Relaxed structures from a DFT study of Si2Cl6 adsorbed on Si-terminated tetragonal MoSi2(112) precovered with 3.2 N(CH3)2 per nm²

They can include metastable forms and reference structures, such as a clean host or a free molecule. Learned potentials proposed many of the starting structures, and made any amorphous part.

A slab (C8Cl6H24Mo24N4Si62), relaxed in rev-vdW-DF2 with the first 48 atoms held:
128
Lattice="12.8556 0 0 -3.222 9.6417 0 0 0 30" pbc="T T F"
Si 3.178 3.18 6
Si 9.606 3.18 6
Si -0.039 6.394 6
Si 6.389 6.394 6
Si 3.172 9.608 6
Si 9.6 9.608 6
Si 5.609 2.397 6.673
Si 12.036 2.397 6.673
Si 2.392 5.611 6.673
Si 8.82 5.611 6.673
Si -0.825 8.825 6.673
Si 5.603 8.825 6.673
Mo 1.581 1.583 7.321
Mo 8.009 1.583 7.321
Mo 4.793 4.797 7.321
Mo 11.22 4.797 7.321
Mo 1.576 8.011 7.321
Mo 8.004 8.011 7.321
Si 3.982 0.769 7.968
Si 10.41 0.769 7.968
Si 0.765 3.983 7.968
Si 7.193 3.983 7.968
Si 3.977 7.197 7.968
Si 10.404 7.197 7.968
Si 3.196 3.199 8.641
Si 9.624 3.199 8.641
Si -0.02 6.413 8.641
Si 6.407 6.413 8.641
Si 3.191 9.627 8.641
Si 9.619 9.627 8.641
Mo 5.597 2.385 9.289
Mo 12.024 2.385 9.289
Mo 2.38 5.599 9.289
Mo 8.808 5.599 9.289
Mo -0.836 8.813 9.289
Mo 5.591 8.813 9.289
Si 1.57 1.571 9.937
Si 7.997 1.571 9.937
Si 4.781 4.785 9.937
Si 11.209 4.785 9.937
Si 1.564 7.999 9.937
Si 7.992 7.999 9.937
Si 4 0.787 10.609
Si 10.428 0.787 10.609
Si 0.784 4.001 10.609
Si 7.212 4.001 10.609
Si 3.995 7.215 10.609
Si 10.423 7.215 10.609
Mo 3.196 3.193 11.242
Mo -0.019 6.411 11.25
Mo 3.188 9.624 11.25
Mo 9.62 3.195 11.263
Mo 6.406 6.404 11.251
Mo 9.614 9.628 11.255
Si 5.621 2.399 11.846
Si 5.602 8.846 11.844
Si 12.036 2.408 11.877
Si 2.397 5.617 11.861
Si 8.823 5.618 11.873
Si -0.819 8.828 11.861
Si 1.594 1.57 12.74
Si 4.774 4.791 12.736
Si 8.015 7.987 12.739
Si 8.012 1.579 12.75
Si 11.229 4.779 12.772
Si 1.572 7.998 12.77
Mo 4.012 0.797 13.143
Mo 0.812 4.01 13.142
Mo 4.009 7.225 13.14
Mo 10.439 7.224 13.142
Mo 10.446 0.801 13.156
Mo 7.227 4.018 13.157
Si 3.172 3.165 13.826
Si -0.026 6.346 13.833
Si 6.391 6.327 13.847
Si 3.185 9.583 13.842
Si 9.631 9.566 13.827
Si 9.638 3.153 13.857
Si 5.636 2.435 14.3
Si 5.818 8.718 14.284
Si -0.509 2.265 14.499
Si 2.522 5.603 14.489
Si 9.03 5.557 14.497
Si -0.632 8.733 14.482
N -0.63 2.28 16.248
N 2.636 5.557 16.223
N 8.768 5.665 16.221
N -0.571 8.76 16.224
H 3.054 1.185 16.285
H -0.907 4.367 16.285
H 3.757 7.336 16.325
H 9.494 7.636 16.313
H 7.934 3.742 16.449
H 1.55 3.758 16.441
H -1.069 6.733 16.517
H 12.5 0.22 16.585
C 3.122 0.299 16.933
H 10.57 3.438 16.934
C 11.677 3.476 16.872
C 7.919 4.727 16.934
C 8.833 6.962 16.875
H 7.83 7.436 16.936
H 10.864 0.811 17.006
C 11.944 1.071 17.005
C 2.153 4.457 17.038
H 6.861 5.07 16.961
C 3.433 6.511 16.974
Cl 7.569 0.838 17.114
C -0.598 7.568 17.056
H 4.178 0.192 17.256
H 4.336 6.031 17.405
H 0.423 7.257 17.352
H 3 3.894 17.481
H 2.507 0.477 17.835
H 2.847 6.934 17.814
H -0.781 3.595 17.897
H 1.528 4.832 17.872
H 9.222 6.859 17.906
H 8.267 4.615 17.977
H -1.18 7.753 17.978
H 12.268 1.203 18.054
Si 8.015 0.64 19.102
Cl 5.674 8.458 19.422
Cl 4.983 2.446 19.602
Cl 9.297 2.128 19.695
Cl 1.679 8.777 20.113
Si 6.027 0.835 20.327
Cl 6.44 1.119 22.312

A slab (C8Cl6H24Mo24N4Si62), relaxed in rev-vdW-DF2 with the first 48 atoms held:
128
Lattice="12.8556 0 0 -3.222 9.6417 0 0 0 30" pbc="T T F"
Si 3.178 3.18 6
Si 9.606 3.18 6
Si -0.039 6.394 6
Si 6.389 6.394 6
Si 3.172 9.608 6
Si 9.6 9.608 6
Si 5.609 2.397 6.673
Si 12.036 2.397 6.673
Si 2.392 5.611 6.673
Si 8.82 5.611 6.673
Si -0.825 8.825 6.673
Si 5.603 8.825 6.673
Mo 1.581 1.583 7.321
Mo 8.009 1.583 7.321
Mo 4.793 4.797 7.321
Mo 11.22 4.797 7.321
Mo 1.576 8.011 7.321
Mo 8.004 8.011 7.321
Si 3.982 0.769 7.968
Si 10.41 0.769 7.968
Si 0.765 3.983 7.968
Si 7.193 3.983 7.968
Si 3.977 7.197 7.968
Si 10.404 7.197 7.968
Si 3.196 3.199 8.641
Si 9.624 3.199 8.641
Si -0.02 6.413 8.641
Si 6.407 6.413 8.641
Si 3.191 9.627 8.641
Si 9.619 9.627 8.641
Mo 5.597 2.385 9.289
Mo 12.024 2.385 9.289
Mo 2.38 5.599 9.289
Mo 8.808 5.599 9.289
Mo -0.836 8.813 9.289
Mo 5.591 8.813 9.289
Si 1.57 1.571 9.937
Si 7.997 1.571 9.937
Si 4.781 4.785 9.937
Si 11.209 4.785 9.937
Si 1.564 7.999 9.937
Si 7.992 7.999 9.937
Si 4 0.787 10.609
Si 10.428 0.787 10.609
Si 0.784 4.001 10.609
Si 7.212 4.001 10.609
Si 3.995 7.215 10.609
Si 10.423 7.215 10.609
Mo 3.196 3.193 11.242
Mo 3.188 9.624 11.249
Mo 9.62 3.195 11.262
Mo -0.019 6.411 11.251
Mo 6.407 6.404 11.251
Mo 9.614 9.628 11.255
Si 5.621 2.399 11.847
Si 5.602 8.846 11.844
Si 12.036 2.409 11.877
Si 2.397 5.617 11.861
Si 8.823 5.618 11.872
Si -0.82 8.828 11.861
Si 1.594 1.571 12.74
Si 4.774 4.792 12.736
Si 8.015 7.987 12.739
Si 8.012 1.579 12.75
Si 11.228 4.779 12.775
Si 1.573 8 12.77
Mo 4.012 0.798 13.142
Mo 0.812 4.011 13.144
Mo 4.009 7.225 13.14
Mo 10.437 7.223 13.14
Mo 10.447 0.801 13.155
Mo 7.228 4.018 13.159
Si 3.172 3.167 13.826
Si 6.391 6.328 13.848
Si -0.026 6.351 13.835
Si 3.186 9.584 13.842
Si 9.631 9.566 13.827
Si 9.637 3.152 13.855
Si 5.631 2.437 14.302
Si 5.818 8.72 14.284
Si -0.513 2.266 14.5
Si 2.52 5.608 14.489
Si 9.026 5.56 14.497
Si -0.64 8.735 14.478
N -0.639 2.275 16.249
N 2.639 5.562 16.222
N 8.782 5.656 16.222
N -0.595 8.785 16.223
H 2.818 1.241 16.267
H -0.94 4.359 16.287
H 3.797 7.318 16.322
H 9.605 7.588 16.342
H 1.522 3.783 16.442
H 7.871 3.765 16.426
H -0.915 6.726 16.541
H 12.501 0.214 16.581
C 3.003 0.37 16.911
H 10.55 3.415 16.941
C 11.656 3.465 16.874
C 7.914 4.737 16.937
C 8.936 6.927 16.91
H 10.861 0.796 16.998
C 11.94 1.062 17.001
C 2.133 4.473 17.04
H 6.874 5.124 17.009
C 3.462 6.496 16.971
H 7.959 7.443 17.028
Cl 7.571 0.857 17.11
C -0.499 7.602 17.061
H 4.076 0.377 17.195
H 0.552 7.375 17.33
H 4.36 5.997 17.391
H 2.968 3.897 17.488
H 2.405 0.486 17.835
H 2.893 6.926 17.818
H -0.8 3.587 17.898
H 1.512 4.862 17.869
H 9.36 6.773 17.92
H 8.29 4.579 17.965
H -1.069 7.747 17.998
H 12.259 1.192 18.052
Si 8.012 0.652 19.099
Cl 5.654 8.461 19.418
Cl 5.013 2.505 19.606
Cl 9.304 2.127 19.699
Cl 1.644 8.832 20.069
Si 6.023 0.865 20.314
Cl 6.428 1.114 22.306

A slab (C8Cl6H24Mo24N4Si62), relaxed in rev-vdW-DF2 with the first 48 atoms held:
128
Lattice="12.8556 0 0 -3.222 9.6417 0 0 0 30" pbc="T T F"
Si 3.178 3.18 6
Si 9.606 3.18 6
Si -0.039 6.394 6
Si 6.389 6.394 6
Si 3.172 9.608 6
Si 9.6 9.608 6
Si 5.609 2.397 6.673
Si 12.036 2.397 6.673
Si 2.392 5.611 6.673
Si 8.82 5.611 6.673
Si -0.825 8.825 6.673
Si 5.603 8.825 6.673
Mo 1.581 1.583 7.321
Mo 8.009 1.583 7.321
Mo 4.793 4.797 7.321
Mo 11.22 4.797 7.321
Mo 1.576 8.011 7.321
Mo 8.004 8.011 7.321
Si 3.982 0.769 7.968
Si 10.41 0.769 7.968
Si 0.765 3.983 7.968
Si 7.193 3.983 7.968
Si 3.977 7.197 7.968
Si 10.404 7.197 7.968
Si 3.196 3.199 8.641
Si 9.624 3.199 8.641
Si -0.02 6.413 8.641
Si 6.407 6.413 8.641
Si 3.191 9.627 8.641
Si 9.619 9.627 8.641
Mo 5.597 2.385 9.289
Mo 12.024 2.385 9.289
Mo 2.38 5.599 9.289
Mo 8.808 5.599 9.289
Mo -0.836 8.813 9.289
Mo 5.591 8.813 9.289
Si 1.57 1.571 9.937
Si 7.997 1.571 9.937
Si 4.781 4.785 9.937
Si 11.209 4.785 9.937
Si 1.564 7.999 9.937
Si 7.992 7.999 9.937
Si 4 0.787 10.609
Si 10.428 0.787 10.609
Si 0.784 4.001 10.609
Si 7.212 4.001 10.609
Si 3.995 7.215 10.609
Si 10.423 7.215 10.609
Mo 3.196 3.192 11.241
Mo -0.018 6.41 11.25
Mo 3.189 9.623 11.249
Mo 9.621 3.196 11.262
Mo 6.406 6.406 11.252
Mo 9.612 9.627 11.256
Si 5.619 2.4 11.845
Si 5.606 8.841 11.845
Si 12.041 2.405 11.872
Si 2.393 5.618 11.861
Si 8.82 5.623 11.875
Si -0.819 8.829 11.864
Si 8.012 1.579 12.738
Si 4.779 4.794 12.73
Si 1.587 1.562 12.755
Si 11.232 4.782 12.761
Si 1.576 7.997 12.771
Si 8.016 7.991 12.756
Mo 4.016 0.796 13.148
Mo 0.808 4.004 13.139
Mo -2.413 7.225 13.141
Mo 4.009 7.224 13.141
Mo 10.446 0.808 13.163
Mo 7.224 4.017 13.153
Si 3.179 3.157 13.814
Si 9.63 3.158 13.848
Si -0.016 6.34 13.833
Si 3.19 9.585 13.84
Si 9.634 9.57 13.839
Si 6.397 6.336 13.851
Si 5.661 2.42 14.3
Si 5.774 8.748 14.291
Si -0.57 2.315 14.499
Si 2.572 5.539 14.485
Si 9.066 5.531 14.491
Si -0.618 8.729 14.493
N -0.736 2.361 16.236
N 2.705 5.494 16.222
N 8.804 5.627 16.22
N -0.549 8.72 16.23
H 3.425 1.041 16.316
H -0.213 4.401 16.336
H 3.296 7.513 16.327
H 9.179 7.7 16.273
H 11.49 0.36 16.451
H 2.104 3.484 16.466
H 8.304 3.598 16.509
H -1.325 6.771 16.465
C 8.609 6.936 16.823
H 7.537 7.233 16.81
C -0.772 3.651 16.915
C 8.083 4.588 16.935
H 6.981 4.735 16.886
C 3.162 0.215 16.992
C 11.434 1.32 16.982
H 11.044 4.019 17.034
C 2.606 4.287 17.025
C 3.252 6.618 16.964
H 10.359 1.56 17.127
C -0.851 7.566 17.059
Cl 7.221 0.897 17.299
H 3.611 3.926 17.329
H 4.278 6.405 17.331
H 0.07 7.156 17.52
H 0.841 9.588 17.577
H 2.39 0.574 17.701
H 2.62 6.843 17.844
H -0.319 3.569 17.92
H 2.025 4.479 17.946
H 8.946 6.931 17.877
H -1.543 7.842 17.877
H 11.893 1.199 17.981
H 8.382 4.589 17.997
Si 7.647 0.291 19.208
Cl 6.03 8.656 19.178
Cl 2.795 8.97 20.003
Cl 9.893 2.996 20.06
Cl 6.593 3.509 20.332
Si 8.103 2.141 20.57
Cl 8.181 1.537 22.526

A slab (C8Cl6H24Mo24N4Si62), relaxed in rev-vdW-DF2 with the first 48 atoms held:
128
Lattice="12.8556 0 0 -3.222 9.6417 0 0 0 30" pbc="T T F"
Si 3.178 3.18 6
Si 9.606 3.18 6
Si -0.039 6.394 6
Si 6.389 6.394 6
Si 3.172 9.608 6
Si 9.6 9.608 6
Si 5.609 2.397 6.673
Si 12.036 2.397 6.673
Si 2.392 5.611 6.673
Si 8.82 5.611 6.673
Si -0.825 8.825 6.673
Si 5.603 8.825 6.673
Mo 1.581 1.583 7.321
Mo 8.009 1.583 7.321
Mo 4.793 4.797 7.321
Mo 11.22 4.797 7.321
Mo 1.576 8.011 7.321
Mo 8.004 8.011 7.321
Si 3.982 0.769 7.968
Si 10.41 0.769 7.968
Si 0.765 3.983 7.968
Si 7.193 3.983 7.968
Si 3.977 7.197 7.968
Si 10.404 7.197 7.968
Si 3.196 3.199 8.641
Si 9.624 3.199 8.641
Si -0.02 6.413 8.641
Si 6.407 6.413 8.641
Si 3.191 9.627 8.641
Si 9.619 9.627 8.641
Mo 5.597 2.385 9.289
Mo 12.024 2.385 9.289
Mo 2.38 5.599 9.289
Mo 8.808 5.599 9.289
Mo -0.836 8.813 9.289
Mo 5.591 8.813 9.289
Si 1.57 1.571 9.937
Si 7.997 1.571 9.937
Si 4.781 4.785 9.937
Si 11.209 4.785 9.937
Si 1.564 7.999 9.937
Si 7.992 7.999 9.937
Si 4 0.787 10.609
Si 10.428 0.787 10.609
Si 0.784 4.001 10.609
Si 7.212 4.001 10.609
Si 3.995 7.215 10.609
Si 10.423 7.215 10.609
Mo 9.624 3.192 11.241
Mo 6.41 6.41 11.25
Mo 9.617 9.623 11.249
Mo 3.193 3.196 11.262
Mo -0.021 6.406 11.252
Mo 3.184 9.627 11.256
Si 12.047 2.4 11.845
Si -0.822 8.841 11.845
Si 5.613 2.405 11.872
Si 2.392 5.623 11.875
Si 8.821 5.618 11.861
Si 5.609 8.829 11.865
Si 1.584 1.579 12.738
Si 11.206 4.794 12.73
Si 8.014 1.562 12.756
Si 4.804 4.782 12.76
Si 1.588 7.991 12.756
Si 8.004 7.997 12.771
Mo 10.444 0.796 13.148
Mo 7.235 4.003 13.138
Mo 4.015 7.225 13.141
Mo 10.436 7.224 13.141
Mo 4.019 0.808 13.163
Mo 0.796 4.016 13.153
Si 3.202 3.158 13.848
Si 9.606 3.157 13.814
Si 6.412 6.339 13.833
Si 3.206 9.57 13.839
Si 9.618 9.585 13.84
Si -0.03 6.336 13.851
Si -0.767 2.42 14.3
Si -0.653 8.747 14.291
Si 5.858 2.315 14.499
Si 2.64 5.529 14.491
Si 9.001 5.537 14.485
Si 5.812 8.728 14.493
N 5.694 2.36 16.236
N 9.131 5.496 16.222
N 2.378 5.624 16.22
N 5.883 8.716 16.23
H 9.869 1.033 16.318
H 6.24 4.393 16.341
H 9.673 7.529 16.326
H 2.736 7.7 16.27
H 5.044 0.365 16.445
H 8.566 3.476 16.47
H 1.893 3.592 16.513
H 5.097 6.771 16.463
C 2.172 6.933 16.821
H 1.098 7.22 16.807
C 5.676 3.647 16.92
C 1.664 4.581 16.936
H 0.56 4.72 16.885
C 9.59 0.212 16.994
C 5.002 1.323 16.981
H 4.641 4.025 17.047
C 9.059 4.287 17.025
C 9.655 6.631 16.962
H 3.931 1.573 17.134
C 5.567 7.566 17.059
Cl 0.789 0.893 17.299
H 10.072 3.943 17.322
H 10.688 6.444 17.324
H 6.482 7.156 17.532
H 7.258 9.58 17.593
H 8.811 0.58 17.69
H 9.022 6.84 17.846
H 6.135 3.556 17.922
H 2.508 6.932 17.875
H 4.867 7.847 17.869
H 5.466 1.192 17.977
H 8.481 4.469 17.951
H 1.961 4.587 17.999
Si 1.218 0.288 19.208
Cl -0.396 8.657 19.176
Cl 9.226 8.963 20.006
Cl 3.463 2.994 20.06
Cl 0.163 3.504 20.336
Si 1.674 2.138 20.57
Cl 1.755 1.53 22.525

A slab (C8Cl6H24Mo24N4Si62), relaxed in rev-vdW-DF2 with the first 48 atoms held:
128
Lattice="12.8556 0 0 -3.222 9.6417 0 0 0 30" pbc="T T F"
Si 3.178 3.18 6
Si 9.606 3.18 6
Si -0.039 6.394 6
Si 6.389 6.394 6
Si 3.172 9.608 6
Si 9.6 9.608 6
Si 5.609 2.397 6.673
Si 12.036 2.397 6.673
Si 2.392 5.611 6.673
Si 8.82 5.611 6.673
Si -0.825 8.825 6.673
Si 5.603 8.825 6.673
Mo 1.581 1.583 7.321
Mo 8.009 1.583 7.321
Mo 4.793 4.797 7.321
Mo 11.22 4.797 7.321
Mo 1.576 8.011 7.321
Mo 8.004 8.011 7.321
Si 3.982 0.769 7.968
Si 10.41 0.769 7.968
Si 0.765 3.983 7.968
Si 7.193 3.983 7.968
Si 3.977 7.197 7.968
Si 10.404 7.197 7.968
Si 3.196 3.199 8.641
Si 9.624 3.199 8.641
Si -0.02 6.413 8.641
Si 6.407 6.413 8.641
Si 3.191 9.627 8.641
Si 9.619 9.627 8.641
Mo 5.597 2.385 9.289
Mo 12.024 2.385 9.289
Mo 2.38 5.599 9.289
Mo 8.808 5.599 9.289
Mo -0.836 8.813 9.289
Mo 5.591 8.813 9.289
Si 1.57 1.571 9.937
Si 7.997 1.571 9.937
Si 4.781 4.785 9.937
Si 11.209 4.785 9.937
Si 1.564 7.999 9.937
Si 7.992 7.999 9.937
Si 4 0.787 10.609
Si 10.428 0.787 10.609
Si 0.784 4.001 10.609
Si 7.212 4.001 10.609
Si 3.995 7.215 10.609
Si 10.423 7.215 10.609
Mo 3.196 3.194 11.247
Mo 3.19 9.624 11.249
Mo 9.621 3.194 11.258
Mo -0.018 6.411 11.252
Mo 6.408 6.407 11.253
Mo 9.611 9.625 11.253
Si 5.616 2.404 11.849
Si 5.606 8.841 11.845
Si 12.044 2.399 11.864
Si 2.396 5.618 11.858
Si 8.817 5.622 11.88
Si -0.818 8.83 11.864
Si 8.012 1.575 12.73
Si 4.778 4.797 12.74
Si 11.235 4.784 12.744
Si 8.02 7.989 12.75
Si 1.579 1.558 12.775
Si 1.578 7.998 12.775
Mo 0.798 4 13.131
Mo -2.409 7.223 13.143
Mo 4.01 7.226 13.132
Mo 4.017 0.798 13.152
Mo 10.452 0.811 13.17
Mo 7.223 4.011 13.154
Si 3.175 3.17 13.822
Si 9.629 3.15 13.834
Si -0.015 6.345 13.837
Si 3.199 9.581 13.843
Si 9.626 9.566 13.841
Si 6.408 6.329 13.857
Si 5.691 2.39 14.306
Si 5.787 8.726 14.289
Si -0.61 2.353 14.5
Si 9.13 5.48 14.499
Si 2.52 5.556 14.461
Si -0.649 8.759 14.49
N -0.693 2.385 16.232
N 8.909 5.523 16.236
N 2.599 5.614 16.212
N -0.586 8.758 16.227
H 3.5 1.031 16.303
H 8.905 7.631 16.275
H 2.311 7.704 16.268
H 11.193 0.521 16.416
H 0.202 4.291 16.362
H 8.807 3.436 16.539
H -1.476 6.857 16.465
H 2.756 3.542 16.569
C 8.499 6.78 16.843
C 2.798 6.907 16.852
H 7.391 6.879 16.864
C 3.139 0.248 16.985
C 11.561 1.345 17.044
C -0.313 3.559 17.001
H 7.323 4.313 17.006
C 8.434 4.37 16.983
C 3.066 4.499 17.018
H 3.871 7.167 16.954
H 4.172 4.486 17.119
C -1.035 7.664 17.069
Cl 7.764 0.508 17.417
H -1.206 4.049 17.441
H 2.344 0.68 17.626
H 10.705 1.74 17.627
H 0.755 9.588 17.642
H -0.191 7.244 17.651
H 12.298 0.94 17.765
H 0.363 3.279 17.831
H -1.799 8.011 17.791
H 8.861 6.842 17.884
H 2.351 6.896 17.864
H 8.794 4.425 18.027
H 2.633 4.555 18.033
Si 7.655 0.388 19.458
Cl 5.53 6.577 19.48
Cl 7.837 8.948 19.938
Cl 2.527 9.518 20.021
Cl 8.145 2.205 20.275
Si 5.897 8.41 20.317
Cl 5.61 8.301 22.343

A slab (C8H24Mo24N4Si60), relaxed in rev-vdW-DF2 with the first 48 atoms held:
120
Lattice="12.8556 0 0 -3.222 9.6417 0 0 0 30" pbc="T T F"
Si 3.178 3.18 6
Si 9.606 3.18 6
Si -0.039 6.394 6
Si 6.389 6.394 6
Si 3.172 9.608 6
Si 9.6 9.608 6
Si 5.609 2.397 6.673
Si 12.036 2.397 6.673
Si 2.392 5.611 6.673
Si 8.82 5.611 6.673
Si -0.825 8.825 6.673
Si 5.603 8.825 6.673
Mo 1.581 1.583 7.321
Mo 8.009 1.583 7.321
Mo 4.793 4.797 7.321
Mo 11.22 4.797 7.321
Mo 1.576 8.011 7.321
Mo 8.004 8.011 7.321
Si 3.982 0.769 7.968
Si 10.41 0.769 7.968
Si 0.765 3.983 7.968
Si 7.193 3.983 7.968
Si 3.977 7.197 7.968
Si 10.404 7.197 7.968
Si 3.196 3.199 8.641
Si 9.624 3.199 8.641
Si -0.02 6.413 8.641
Si 6.407 6.413 8.641
Si 3.191 9.627 8.641
Si 9.619 9.627 8.641
Mo 5.597 2.385 9.289
Mo 12.024 2.385 9.289
Mo 2.38 5.599 9.289
Mo 8.808 5.599 9.289
Mo -0.836 8.813 9.289
Mo 5.591 8.813 9.289
Si 1.57 1.571 9.937
Si 7.997 1.571 9.937
Si 4.781 4.785 9.937
Si 11.209 4.785 9.937
Si 1.564 7.999 9.937
Si 7.992 7.999 9.937
Si 4 0.787 10.609
Si 10.428 0.787 10.609
Si 0.784 4.001 10.609
Si 7.212 4.001 10.609
Si 3.995 7.215 10.609
Si 10.423 7.215 10.609
Mo 9.624 3.193 11.243
Mo 6.409 6.41 11.249
Mo 3.193 3.196 11.259
Mo -0.021 6.407 11.253
Mo 3.184 9.626 11.256
Mo 9.617 9.624 11.251
Si 12.044 2.403 11.846
Si -0.82 8.84 11.845
Si 5.614 2.404 11.871
Si 2.392 5.623 11.876
Si 8.822 5.618 11.861
Si 5.608 8.829 11.864
Si 1.585 1.579 12.73
Si 11.207 4.795 12.734
Si 8.015 1.562 12.76
Si 4.805 4.782 12.757
Si 1.59 7.992 12.754
Si 8.004 7.997 12.771
Mo 10.444 0.796 13.148
Mo 7.235 4.003 13.138
Mo 4.015 7.223 13.144
Mo 10.436 7.226 13.139
Mo 4.02 0.808 13.163
Mo 0.796 4.016 13.153
Si 3.204 3.155 13.84
Si 9.609 3.16 13.817
Si 6.411 6.34 13.831
Si 3.206 9.57 13.84
Si 9.62 9.584 13.844
Si -0.027 6.337 13.852
Si -0.749 2.403 14.301
Si -0.656 8.75 14.291
Si 5.853 2.32 14.5
Si 2.651 5.513 14.496
Si 8.99 5.546 14.483
Si 5.806 8.731 14.49
N 5.697 2.366 16.236
N 9.116 5.524 16.223
N 2.406 5.574 16.23
N 5.888 8.713 16.227
H 9.871 1.029 16.317
H 6.255 4.395 16.337
H 9.637 7.563 16.317
H 2.731 7.655 16.298
H 5.043 0.373 16.448
H 1.939 3.531 16.484
H 8.575 3.499 16.481
H 5.098 6.769 16.455
C 5.706 3.648 16.928
C 1.733 4.505 16.95
C 2.201 6.871 16.859
H 1.122 7.14 16.889
C 9.632 0.192 16.989
C 5.032 1.323 16.999
C 9.07 4.315 17.027
H 0.63 4.645 16.961
C 9.645 6.666 16.951
C 5.588 7.554 17.049
H 4.678 4.029 17.09
H 3.972 1.578 17.208
H 10.09 3.98 17.306
H -2.166 6.492 17.285
H 6.512 7.13 17.491
H 7.333 9.554 17.535
H 8.889 0.541 17.732
H 6.195 3.549 17.915
H 2.576 6.862 17.898
H 9.032 6.866 17.851
H 4.912 7.828 17.88
H 5.544 1.175 17.968
H 2.085 4.474 17.997
H 8.507 4.492 17.962
